First-principles data

r²SCAN run on Zr4O5N2 (I4cm) finished: average LO phonon energy = 80 meV
r2SCAN+rVV10 and r2SCAN run on BaAl2S4 (Cccm) finished: average LO phonon energy = 33 meV
r2SCAN+rVV10 and r2SCAN run on BaCaMgP2 (Cmc21) finished: average LO phonon energy = 33 meV
r²SCAN run on GeAs4S8 (F-43m) finished: average LO phonon energy = 27 meV
r2SCAN+rVV10 and r2SCAN run on Ge2SiAs3 (C2/m) finished: average LO phonon energy = 28 meV
r²SCAN run on TlAgV2O6 (C2/c) finished: average LO phonon energy = 34 meV
r2SCAN+rVV10 and r2SCAN run on Ca2ZrSe4 (Pbam) finished: average LO phonon energy = 23 meV
r²SCAN run on BiZn2SbO6 (R3) finished: average LO phonon energy = 48 meV
r2SCAN+rVV10 and r2SCAN run on Ba2Mg2P3 (C2/m) finished: average LO phonon energy = 31 meV
r²SCAN run on CaAgScS3 (P21/m) finished: average LO phonon energy = 34 meV
r²SCAN run on Zn2GaO2N (Cmc21) finished: average LO phonon energy = 72 meV
r²SCAN run on YRhTe (F-43m) finished: average LO phonon energy = 23 meV
r2SCAN+rVV10 and r2SCAN run on SrCa2Bi2 (P-3m1) finished: average LO phonon energy = 18 meV
r²SCAN run on YWN3 (Cmcm) finished: average LO phonon energy = 72 meV
r²SCAN run on perovskite CsCaH3 (Pm-3m) finished: average LO phonon energy = 103 meV
r2SCAN+rVV10 and r2SCAN run on K2ZnTe2 (Ibam) finished: average LO phonon energy = 20 meV
r2SCAN+rVV10 and r2SCAN run on Ca2SnSe3 (P-3m1) finished: average LO phonon energy = 22 meV
r²SCAN run on PtN2 (Pa-3) finished: average LO phonon energy = 58 meV
r²SCAN run on RbY2CuS4 (Cmcm) finished: average LO phonon energy = 35 meV
r2SCAN+rVV10 and r2SCAN run on TlTbP2Se6 (P21) finished: average LO phonon energy = 15 meV
r²SCAN run on YOS (Cmce) finished: average LO phonon energy = 48 meV
r²SCAN run on Er2Sn2O7 pyrochlore finished: average LO phonon energy = 58 meV
r²SCAN run on BaSrSn (Pnma) finished: average LO phonon energy = 14 meV
r2SCAN+rVV10 and r2SCAN run on CsDyZnSe3 (Cmcm) finished: average LO phonon energy = 22 meV